Simulation summary

Task: estimate the GGA-PBEsol result for TcAgF6 (R-3, #148).
Answer: density of states within about 0.2 eV of the Fermi energy 1.696 states/eV per atom

Q: What does SCAN+rVV10 give for Hf2GaSi2 (Immm)?
A: The density of states within about 0.2 eV of the Fermi energy is 0.407 states/eV per atom.

Task: estimate the GGA-PBEsol result for Nb3Au2 (I4/mmm, #139) (uniaxial strain ε = -1.5% along [001]).
Answer: density of states within about 0.2 eV of the Fermi energy 0.653 states/eV per atom, elastic strain energy 2.543 meV/atom and uniaxial stress σ (positive in tension) -3.187 GPa

Q: What does GGA-PBEsol give for ZrPt4Au4 (I4/mmm) (+1.5% shear strain between [100] and [001])?
A: The density of states within about 0.2 eV of the Fermi energy is 0.279 states/eV per atom, the elastic strain energy is 0.901 meV/atom and the shear stress τ is 1.155 GPa.

Q: What does r2SCAN-L give for rock-salt YSb (Fm-3m) (on the lattice of USb)?
A: The density of states within about 0.2 eV of the Fermi energy is 0.104 states/eV per atom.

Task: estimate the LAK result for TaW6 (C2/m, #12).
Answer: density of states within about 0.2 eV of the Fermi energy 0.310 states/eV per atom

Task: estimate the optPBE-vdW result for Mo3NbC2N2 (R-3m, #166).
Answer: density of states within about 0.2 eV of the Fermi energy 0.592 states/eV per atom

Q: What does DFT-LDA give for Co2AgGe4 (R-3m)?
A: The density of states within about 0.2 eV of the Fermi energy is 0.440 states/eV per atom.

Task: estimate the GGA-PBEsol result for Nb3Ru4Ti (I4/mmm, #139).
Answer: density of states within about 0.2 eV of the Fermi energy 0.914 states/eV per atom, modulus of rigidity (Hill average) 82.20 GPa, Hill-averaged Young's modulus 222.2 GPa, elastic stiffness constant C11 348.8 GPa, elastic stiffness constant C12 201.0 GPa and elastic stiffness constant C13 204.0 GPa

Q: What does GGA-PBEsol give for Nb8Ga (I4/mmm, #139)?
A: The density of states within about 0.2 eV of the Fermi energy is 0.953 states/eV per atom.

Q: What does GGA-PBEsol give for Sb2RuFeO6 (P4/mmm, #123)?
A: The density of states within about 0.2 eV of the Fermi energy is 0.505 states/eV per atom, the spin polarization ratio near the Fermi energy is -34.97 % and the largest atomic spin magnetic moment is 3.311 μ_B.

Task: estimate the TM result for PtAgCu2Al6 (P3m1, #156).
Answer: density of states within about 0.2 eV of the Fermi energy 0.286 states/eV per atom

Q: What does DFT-LDA give for ZrSnSSe3 (Cm) (+0.8% biaxial strain in the (100) plane)?
A: The density of states within about 0.2 eV of the Fermi energy is 0.257 states/eV per atom.

Q: What does v2-sregTM give for CoRu2Sb (Fm-3m)?
A: The density of states within about 0.2 eV of the Fermi energy is 0.639 states/eV per atom, the Fermi velocity averaged over the Fermi surface is 3.096 10⁵ m/s, the spin polarization ratio near the Fermi energy is 69.38 % and the largest atomic spin magnetic moment is 1.720 μ_B.

Q: What does GGA-PBEsol give for Nb8V (I4/mmm, #139) (uniaxial strain ε = -2.4% along [001])?
A: The density of states within about 0.2 eV of the Fermi energy is 1.442 states/eV per atom, the elastic strain energy is 5.606 meV/atom and the uniaxial stress σ (positive in tension) is -4.191 GPa.

Q: What does AM05+SOC give for Mn5Pt (P-62m, #189) (at the lattice parameters of Mn5Ni)?
A: The density of states within about 0.2 eV of the Fermi energy is 1.140 states/eV per atom.

Q: What does optB88-vdW give for La2GaAl2Sn (P-6m2, #187)?
A: The density of states within about 0.2 eV of the Fermi energy is 0.438 states/eV per atom.

Task: estimate the SCAN+rVV10 result for NbSi2O6 (P-31m, #162) (uniaxial strain ε = -0.75% along [0001]).
Answer: density of states within about 0.2 eV of the Fermi energy 0.605 states/eV per atom, elastic strain energy 0.249 meV/atom and uniaxial stress σ (positive in tension) -2.553 GPa

Task: estimate the OFR2 result for HfTaSnS6 (Cm, #8).
Answer: density of states within about 0.2 eV of the Fermi energy 0.242 states/eV per atom

Task: estimate the r²SCAN result for Au2CuGa (P4/mmm, #123) (at the lattice parameters of Pt2CuGa).
Answer: density of states within about 0.2 eV of the Fermi energy 0.272 states/eV per atom and Fermi velocity averaged over the Fermi surface 11.50 10⁵ m/s

Task: estimate the r²SCAN result for Mg2Pt4B (Cmmm) (at 12 GPa).
Answer: density of states within about 0.2 eV of the Fermi energy 0.271 states/eV per atom

Task: estimate the SOGGA result for CdCuZn2O4 (P2/m, #10) (external pressure of 8 GPa).
Answer: density of states within about 0.2 eV of the Fermi energy 0.455 states/eV per atom

Q: What does MVS give for MgIn3 (Pm-3m, #221)?
A: The density of states within about 0.2 eV of the Fermi energy is 0.353 states/eV per atom.

Q: What does DFT-LDA give for Ti4MoSi3 (Cmmm, #65)?
A: The density of states within about 0.2 eV of the Fermi energy is 0.907 states/eV per atom.

Q: What does r²SCAN give for CoPdAu2Sn4 (C2/m) (-2.4% biaxial strain in the (100) plane)?
A: The density of states within about 0.2 eV of the Fermi energy is 0.505 states/eV per atom, the elastic strain energy is 13.51 meV/atom and the average of the two in-plane principal stresses (tension taken as positive) is -4.177 GPa.

Task: estimate the r²SCAN result for Rh3Pt4 (Immm, #71) (external pressure of 4 GPa).
Answer: density of states within about 0.2 eV of the Fermi energy 1.689 states/eV per atom

Q: What does TASK give for MoRu4Co3 (Cmm2, #35) (external pressure of 1.5 GPa) (remark: doubtful)?
A: The density of states within about 0.2 eV of the Fermi energy is 0.933 states/eV per atom, the spin polarization ratio near the Fermi energy is -9.53 % and the largest atomic spin magnetic moment is 1.663 μ_B.

Q: What does GGA-PBEsol give for Hf3NbN (Pm-3m, #221)?
A: The density of states within about 0.2 eV of the Fermi energy is 0.542 states/eV per atom, the modulus of rigidity (Hill average) is 96.19 GPa, the Hill-averaged Young's modulus is 244.2 GPa, the elastic stiffness constant C11 is 281.7 GPa, the elastic stiffness constant C12 is 123.9 GPa and the elastic stiffness constant C44 is 109.8 GPa.

Task: estimate the GGA-PBEsol result for TiNiCu2 (P21/m, #11) (+1% (001) biaxial strain).
Answer: density of states within about 0.2 eV of the Fermi energy 0.679 states/eV per atom, elastic strain energy 2.120 meV/atom and average of the two in-plane principal stresses (tension taken as positive) 2.779 GPa

Task: estimate the GGA-PBEsol result for Y2CuGe6 (Amm2, #38).
Answer: density of states within about 0.2 eV of the Fermi energy 0.222 states/eV per atom

Task: estimate the rev-vdW-DF2 result for WTaTe4 (Cmm2, #35) (at the lattice parameters of WTiTe4).
Answer: density of states within about 0.2 eV of the Fermi energy 0.580 states/eV per atom

Task: estimate the BEEF-vdW result for AgCuIn2 (P-6m2, #187) (at the lattice parameters of PdCuIn2).
Answer: density of states within about 0.2 eV of the Fermi energy 0.336 states/eV per atom and Fermi velocity averaged over the Fermi surface 10.06 10⁵ m/s